Simulation summary

We ran r2SCAN on Mg₄LiAg₂ (R3̄m) and found that its resistivity ρ at 300 K is 7.2 uOhm cm.